DFT results

1. rocksalt palladium monocarbide: PBE D_calc 9.044 g/cm³, average nearest-neighbor distance ⟨dNN⟩ 2.215 Å, cell parameter a 4.431 Å, average Pd-site bond length (6 nearest neighbors) 2.215 Å
2. Ge5C (#189), +2% biaxial strain in the (0001) plane: PBE strain along the (0001) plane normal -0.292 %